DFT results

[DFT (PBEsol)] natrite (Na2CO3), +1% axial strain in the [001] direction: energy relative to the unstrained structure = 0.081 meV/atom, stress along the uniaxial loading direction (positive for tension) = 0.477 GPa
[MACE-MPA-0 (machine-learned potential)] La2NiS4 (I4/mmm), -3% uniaxial deformation along [001], cell otherwise fixed: energy relative to the unstrained structure = 9.878 meV/atom, stress along the uniaxial loading direction (positive for tension) = -4.687 GPa
[RPBE] InAlN2 (Cm), +3% axial strain in the [100] direction: energy relative to the unstrained structure = 7.257 meV/atom, stress along the uniaxial loading direction (positive for tension) = 5.873 GPa
[PET-OMAD-S (machine-learned potential)] In5Ga3N8 (P-4), biaxial ε∥ = +1%, (001) plane: energy relative to the unstrained structure = 1.330 meV/atom, half-trace of the in-plane stress tensor (compression negative) = 1.542 GPa
[PET-OMat-S (machine-learned potential)] SnSiO4 (Cmmm), +1% uniaxial deformation along [001], cell otherwise fixed: energy relative to the unstrained structure = 1.434 meV/atom, stress along the uniaxial loading direction (positive for tension) = 4.395 GPa
[SevenNet-l3i5 (machine-learned potential)] Hf2SnSiO8 (I-4m2), biaxial ε∥ = +1%, (001) plane: energy relative to the unstrained structure = 2.518 meV/atom, half-trace of the in-plane stress tensor (compression negative) = 3.251 GPa
[PET-OMAD-S (machine-learned potential)] B1 ZrN, +2.25% axial strain in the [001] direction: energy relative to the unstrained structure = 8.396 meV/atom, stress along the uniaxial loading direction (positive for tension) = 9.745 GPa
[PET-OMat-S (machine-learned potential)] ScAlN2 (P4/mmm), +1% axial strain in the [100] direction: energy relative to the unstrained structure = 1.225 meV/atom, stress along the uniaxial loading direction (positive for tension) = 3.913 GPa
[MEAM (force field)] Fe2Co7Ni (P3m1), biaxial ε∥ = +4.5%, (0001) plane: energy relative to the unstrained structure = 42.30 meV/atom, half-trace of the in-plane stress tensor (compression negative) = 12.22 GPa
[PET-MAD-S 1.6 (machine-learned potential)] Ta2Nb2WC5 (R-3m), biaxial ε∥ = -1%, (0001) plane: energy relative to the unstrained structure = 2.639 meV/atom, half-trace of the in-plane stress tensor (compression negative) = -3.878 GPa
[DFT (PBEsol)] rh-In2O3, +0.75% axial strain in the [11-20] direction: energy relative to the unstrained structure = 0.377 meV/atom, stress along the uniaxial loading direction (positive for tension) = 1.383 GPa
[PET-MAD-S 1.6 (machine-learned potential)] Ba2Zr6BCl17 (I4/m), biaxial ε∥ = +2.4%, (110) plane: energy relative to the unstrained structure = 4.250 meV/atom, half-trace of the in-plane stress tensor (compression negative) = 1.042 GPa
[r2SCAN meta-GGA] BaGaGeH (P3m1), +1.5% biaxial strain in the (11-20) plane: energy relative to the unstrained structure = 2.861 meV/atom, half-trace of the in-plane stress tensor (compression negative) = 1.544 GPa
[PET-OMat-S+D3(BJ) (machine-learned potential)] Hf3Zr2S10 (C2/m), +2% uniaxial deformation along [010], cell otherwise fixed: energy relative to the unstrained structure = 3.523 meV/atom, stress along the uniaxial loading direction (positive for tension) = 2.612 GPa
[SevenNet-l3i5 (machine-learned potential)] NiWO4 (P2/c), +3% axial strain in the [100] direction (remark: not the ground state): energy relative to the unstrained structure = 3.967 meV/atom, stress along the uniaxial loading direction (positive for tension) = 3.804 GPa
[PET-OMAD-S (machine-learned potential)] Cd3SSe2 (R3), +2% biaxial strain in the (0001) plane: energy relative to the unstrained structure = 5.633 meV/atom, half-trace of the in-plane stress tensor (compression negative) = 1.655 GPa
[vdW-DF-C09] Pt4S3Se3Te2 (Pm), +1.5% axial strain in the [100] direction: energy relative to the unstrained structure = 0.452 meV/atom, stress along the uniaxial loading direction (positive for tension) = 0.467 GPa
[DFT (PBEsol)] Bi2Sb (C2/m), -1% uniaxial strain along [001]: energy relative to the unstrained structure = 0.402 meV/atom, stress along the uniaxial loading direction (positive for tension) = -0.366 GPa
[PET-OMat-S+D3(BJ) (machine-learned potential)] PbSi3Ge4 (Amm2), +6.75% shear strain between [001] and [010]: energy relative to the unstrained structure = 15.51 meV/atom, shear stress component = 3.072 GPa
[CHGNet 0.3.0 (machine-learned potential)] Nb2Mo5 (Fmmm), +1% axial strain in the [100] direction: energy relative to the unstrained structure = 0.592 meV/atom, stress along the uniaxial loading direction (positive for tension) = 1.131 GPa
[SevenNet-0 (machine-learned potential)] weberite-type Na2NiAlF7, applied [100]–[001] shear of +3.6%: energy relative to the unstrained structure = 1.381 meV/atom, shear stress component = 1.001 GPa
[r2SCAN meta-GGA] PdNiGeSi (Pm), +0.8% axial strain in the [100] direction (remark: doubtful: the k-mesh, or the interpolation on it, may be too coarse): energy relative to the unstrained structure = 0.540 meV/atom, stress along the uniaxial loading direction (positive for tension) = 0.827 GPa
[rigid-ion Morse (force field)] Sr2TiSnO6 (Fm-3m), biaxial ε∥ = +2%, (001) plane: energy relative to the unstrained structure = 8.411 meV/atom, half-trace of the in-plane stress tensor (compression negative) = 5.097 GPa
[DFT (PBE)] BaSrTi2O6 (Pm), -3% axial strain in the [100] direction: energy relative to the unstrained structure = 2.487 meV/atom, stress along the uniaxial loading direction (positive for tension) = -2.893 GPa
[PET-MAD-S 1.6+D3(BJ) (machine-learned potential)] PbSi2C3 (Imm2), +0.8% uniaxial strain along [010]: energy relative to the unstrained structure = 0.856 meV/atom, stress along the uniaxial loading direction (positive for tension) = 2.729 GPa
[MACE-MPA-0 (machine-learned potential)] LaScTa2O8 (Cm), biaxial ε∥ = -1%, (001) plane: energy relative to the unstrained structure = 1.986 meV/atom, half-trace of the in-plane stress tensor (compression negative) = -2.305 GPa
[GFN1-xTB (tight binding)] wurtzite InN (P63mc), -2.25% biaxial strain in the (10-10) plane, other dimensions held: energy relative to the unstrained structure = 10.25 meV/atom, half-trace of the in-plane stress tensor (compression negative) = -4.412 GPa
[DFT (PBE)] SnGe3Si2N8 (Pm), +1.2% biaxial strain in the (001) plane: energy relative to the unstrained structure = 2.776 meV/atom, half-trace of the in-plane stress tensor (compression negative) = 3.035 GPa
[PET-MAD-S 1.6+D3(BJ) (machine-learned potential)] InGaPAs (Pm), biaxial ε∥ = +2.4%, (100) plane: energy relative to the unstrained structure = 7.845 meV/atom, half-trace of the in-plane stress tensor (compression negative) = 2.160 GPa
[PET-OMat-S (machine-learned potential)] Pt2Ni3Cu5 (C2/m), +3% axial strain in the [100] direction: energy relative to the unstrained structure = 6.968 meV/atom, stress along the uniaxial loading direction (positive for tension) = 5.938 GPa
[DFT (PBEsol)] CaSO4 (F-43m), +1% uniaxial deformation along [001], cell otherwise fixed: energy relative to the unstrained structure = 0.172 meV/atom, stress along the uniaxial loading direction (positive for tension) = 0.512 GPa
[DFT (PBE)] ScGaAl2N4 (Cm), +2.4% biaxial (010) strain at constant perpendicular cell length: energy relative to the unstrained structure = 15.91 meV/atom, half-trace of the in-plane stress tensor (compression negative) = 8.702 GPa